Simulation summary

We ran TPSS on a Si atom occupying a Sb lattice site (site 2 of 3) in Ga6P2AsSb3 (space group No. 156) (substituted fraction x = 1/9) (remark: doubtful: it includes the strain energy of another functional's geometry) and found that its substitution energy E_sub is 0.30 eV. When a Cu atom occupying a Mn lattice site in Cs2MnSnTe4 (space group No. 2) (substituted fraction x = 1/4) is calculated with PET-OMat-S (machine-learned potential), the substitution energy E_sub is 0.79 eV. We ran DFT-LDA on a Fe atom occupying a Pt lattice site in RhPtSi (space group No. 216) (substituted fraction x = 1/8) (remark: doubtful) and found that its substitution energy E_sub is 1.73 eV. When Zr substituting for Hf in HfPtNiZn (space group I-4m2) (1 in 8) is calculated with SevenNet-0 (machine-learned potential), the substitution energy E_sub is 0.16 eV. We ran r2SCAN+rVV10 on a Si atom occupying an As lattice site (site 1 of 2) in Al8P3As2Sb3 (space group No. 8) (substituted fraction x = 1/4) and found that its substitution energy E_sub is 2.01 eV. When Ca substituting for Ba in BaCuAs (space group P213) (1 in 16) is calculated with DFT-LDA (remark: doubtful: it includes the strain energy of another functional's geometry), the substitution energy E_sub is 0.28 eV. We ran DFT (PBEsol) on a C atom occupying a N lattice site (site 5 of 8) in ZnN6 (space group No. 1) (substituted fraction x = 1/24) (remark: doubtful: it relaxed to a cell whose proportions differ from the given one's by over 8%) and found that its substitution energy E_sub is 2.46 eV. We ran SevenNet-0 (machine-learned potential) on a Ge atom occupying an Al lattice site (11-fold site) in delta-Pd2Al3 (substituted fraction x = 1/27) and found that its substitution energy E_sub is 0.75 eV. When In substituting for Zn in LaHg2Zn (space group Fm-3m) (1 in 8) is calculated with r2SCAN meta-GGA (remark: doubtful), the substitution energy E_sub is -0.48 eV. When a Co atom occupying an In lattice site in CuAu-ordered copper indium disulfide (space group No. 115) (substituted fraction x = 1/8) is calculated with BEEF-vdW (remark: doubtful: it includes the strain energy of another functional's geometry), the substitution energy E_sub is 1.01 eV. We ran AM05 on a substitutional Re dopant in face-centered cubic elemental silver (substituted fraction x = 1/27) (remark: doubtful: it includes the strain energy of another functional's geometry) and found that its substitution energy E_sub is 3.54 eV. When a Te atom occupying a Se lattice site (site 3 of 4) in SnGeSe4 (space group No. 1) (substituted fraction x = 1/24) is calculated with DFT-LDA, the substitution energy E_sub is 0.42 eV. When a Cu atom occupying a Co lattice site in rubidium cobalt trichloride (RbCoCl3) (space group No. 194) (substituted fraction x = 1/6) is calculated with DFT (PBEsol), the substitution energy E_sub is 0.23 eV. We ran DFT (PBEsol) on a W atom occupying a Mo lattice site in MoNi3 (space group No. 194) (substituted fraction x = 1/6) and found that its substitution energy E_sub is -0.04 eV. We ran DFT (PBEsol) on Be substituting for Mg in MgHg2Zn2Se5 (space group I-4m2) (1 in 5) and found that its substitution energy E_sub is 0.91 eV. When a Lu atom occupying a Sc lattice site (10-fold site) in Sc3Pd2 (space group No. 148) (substituted fraction x = 1/18) is calculated with PET-OMat-S (machine-learned potential), the substitution energy E_sub is -0.07 eV. When a vanadium atom occupying a Ti lattice site (next to 2 As, 3 Ga and 10 Ti) in Ti10Ga3As3 (space group No. 189) (substituted fraction x = 1/20) is calculated with DFT (PBEsol), the substitution energy E_sub is 0.91 eV. We ran DFT (PBEsol) on a P atom occupying a Se lattice site (site 5 of 5) in Mg3Cd3Se5Te (space group No. 156) (substituted fraction x = 1/20) and found that its substitution energy E_sub is 2.72 eV. When Sn substituting for As (site 5 of 5) in GaAl5As5Sb (space group Pm) (1 in 20) is calculated with r2SCAN+D3(BJ), the substitution energy E_sub is 2.53 eV. We ran PET-OMat-S (machine-learned potential) on a Ga atom occupying a B lattice site (site 3 of 3) in AlB6N7 (space group No. 5) (substituted fraction x = 1/24) and found that its substitution energy E_sub is 3.30 eV. We ran SevenNet-0 (machine-learned potential) on a Pd atom occupying a Cu lattice site (next to 5 In and 9 Ni) in Ni5Cu3In4 (space group No. 156) (substituted fraction x = 1/9) and found that its substitution energy E_sub is -0.68 eV. We ran r2SCAN meta-GGA on Cu substituting for Al (next to 4 Al and 8 Ni) in Ni5Al3 (space group Cmmm) (1 in 12) and found that its substitution energy E_sub is 1.11 eV. When a Zn atom occupying a Cu lattice site (site 1 of 3) in Pt3Cu5 (space group No. 65) (substituted fraction x = 1/20) is calculated with HSE06 hybrid DFT, the substitution energy E_sub is -0.92 eV. When Sr substituting for Ba in Ba3Cr2S6 (space group R-3c) (1 in 12) is calculated with DFT (PBEsol) (remark: not the ground state), the substitution energy E_sub is 0.18 eV.